Computed values

CaMgIn (P4/nmm) | vdW-DF-cx | DOS within ~0.2 eV of EF 0.461 states/eV per atom
HfSnS4 (P3m1, trigonal) | SCAN0 | computed band gap 2.9 eV
Cu2TiAs2 (P-3m1, trigonal) | HSE | DOS within ~0.2 eV of EF 0.151 states/eV per atom | polycrystalline shear modulus in the Voigt-Reuss-Hill approximation 52.34 GPa | Young's modulus (Voigt–Reuss–Hill average) 136.3 GPa | stiffness matrix element C11 186.3 GPa | stiffness matrix element C12 82.55 GPa | stiffness matrix element C13 79.23 GPa
MnAu4 (I4/m, tetragonal) | GGA-PBEsol (remark: without LO-TO splitting) | ω_max(Γ) 170 1/cm
HfSnO (P3m1, trigonal) | rVV10 | cell length a 3.390 Å | unit cell dimension c 6.421 Å | density ρ 8.141 g cm⁻³ | average nearest-neighbour interatomic distance 2.456 Å
BAl3PSb3 (R3m, rhombohedral) | OFR2 | formation energy 0.1 eV/atom
SnTiO3 (P21/m, monoclinic) | AM05+U (remark: doubtful) | average electron effective mass 4.40 m0
Cs2PdS2 (Immm) | SCAN (remark: doubtful) | average electron effective mass 1.44 m0
Cu2Sc2SeSTe2 (C2) | HSE | average electron effective mass 0.48 m0
Sr4AgAu3Bi4 (Cm, monoclinic) | TASK | computed band gap 0.0 eV
VZrS3Te (P3m1, trigonal) | HSE06+D3(BJ) (remark: without LO-TO splitting) | ω_max(Γ) 382 1/cm
Al2B (R-3m, rhombohedral) | BLYP | computed band gap 0.0 eV
Pb3SnS2Se2 (Cmmm, orthorhombic) | GGA-PBEsol | formation energy -0.5 eV/atom
CaIrAl4Si2 (P4/mmm, tetragonal) | GGA-PBEsol | bulk modulus 100 GPa
FeSi-type RuSi, uniaxially strained by +1.5% along [001] | HSE | density ρ 8.308 g cm⁻³ | average nearest-neighbour interatomic distance 2.365 Å | shortest Ru–neighbor distance in the first coordination shell 2.365 Å | maximum distance from Ru to its first-shell neighbors 2.880 Å | average transverse strain -0.493 %; vs expt.: unstrained RuSi (cubic, T^4, P213): density 8.3 g/cm³
CaLa2TiO6 (R-3) | GGA-PBEsol (remark: without LO-TO splitting) | ω_max(Γ) 684 1/cm